First-principles data

Crystal	Symmetry	Theory	Remark	Result	experimental value
SbO2F	#15	DFT-HSE06	-	calculated smallest direct band-gap energy E_g,dir 3.48 eV; calculated electronic band gap E_g with SOC included 3.31 eV	-
In3AlO6	R-3	DFT-HSE06	-	calculated smallest direct band-gap energy E_g,dir 3.49 eV; calculated electronic band gap E_g with SOC included 3.34 eV	-
AlGaBeSiN4	#7	DFT-HSE06	-	calculated smallest direct band-gap energy E_g,dir 5.68 eV	-
Re3InN6	#144	DFT-HSE06	-	calculated smallest direct band-gap energy E_g,dir 1.10 eV; calculated electronic band gap E_g with SOC included 1.01 eV	-
ordered In0.2Ga0.8Sb	#160	DFT-HSE06	-	calculated smallest direct band-gap energy E_g,dir 0.44 eV; calculated electronic band gap E_g with SOC included 0.18 eV	-
TiSO6H2	#2	DFT-HSE06	-	calculated smallest direct band-gap energy E_g,dir 4.75 eV	-
SrCa(O2)2	P4/mmm	DFT-HSE06	-	calculated smallest direct band-gap energy E_g,dir 4.80 eV; calculated electronic band gap E_g with SOC included 4.78 eV	-
AlNdSrGeO6	#82	DFT-r2SCAN	4f levels left out	calculated smallest direct band-gap energy E_g,dir 4.39 eV	-
GdBiV5O18P	#1	DFT-HSE06	-	calculated smallest direct band-gap energy E_g,dir 4.22 eV	-
ThPbO4	#4	HSE06+D3	-	calculated smallest direct band-gap energy E_g,dir 2.58 eV; calculated electronic band gap E_g with SOC included 2.49 eV; crystallographic density D_x 10.03 g cm⁻³; energy relative to competing phases 50 meV/atom	-
KCu3Se2	P-3m1	DFT-HSE06	-	calculated smallest direct band-gap energy E_g,dir 2.50 eV	-
orthorhombic Bi2Se3	Pnma	r2SCAN+rVV10	-	calculated smallest direct band-gap energy E_g,dir 1.21 eV	Bi2Se3 (tetradymite, R-3m): band gap = 0.27 eV (298 K)
WBiCaNaO6	#146	DFT-HSE06	-	calculated smallest direct band-gap energy E_g,dir 3.89 eV; calculated electronic band gap E_g with SOC included 3.39 eV	-
InCuS2	#33	DFT-HSE06	-	calculated smallest direct band-gap energy E_g,dir 1.34 eV; crystallographic density D_x 4.67 g cm⁻³; energy relative to competing phases -76 meV/atom	InCuS2 (chalcopyrite, I-42d): band gap = 1.5 eV (298 K); InCuS2 (roquesite, I-42d): density = 4.8 g/cm³ (given as specific gravity)
BeSr2Sb2	#72	DFT-HSE06	-	calculated smallest direct band-gap energy E_g,dir 1.21 eV; calculated electronic band gap E_g with SOC included 0.61 eV	-
BiYLi2Te	#166	r2SCAN+D4	-	calculated smallest direct band-gap energy E_g,dir 1.63 eV	-
Ge3N4	#176	DFT-HSE06	-	calculated smallest direct band-gap energy E_g,dir 3.38 eV	-
Mo2Cs3N5	#80	DFT-HSE06	-	calculated smallest direct band-gap energy E_g,dir 2.51 eV	-
V3Pb4KO12	#147	DFT-HSE06	-	calculated smallest direct band-gap energy E_g,dir 4.23 eV; crystallographic density D_x 5.97 g cm⁻³; energy relative to competing phases -23 meV/atom	-
Ta2La5O12	#12	DFT-HSE06	-	calculated smallest direct band-gap energy E_g,dir 1.69 eV	-
Cd2O3	#14	DFT-HSE06	-	calculated smallest direct band-gap energy E_g,dir 2.03 eV	-
Ca2SrGeI2	#12	DFT-HSE06	-	calculated smallest direct band-gap energy E_g,dir 0.31 eV	-
MoAu2O4	#125	DFT-HSE06	-	calculated smallest direct band-gap energy E_g,dir 1.77 eV	-
Sn3Ti7O20	#65	DFT-HSE06	-	calculated smallest direct band-gap energy E_g,dir 3.30 eV; calculated electronic band gap E_g with SOC included 3.30 eV	-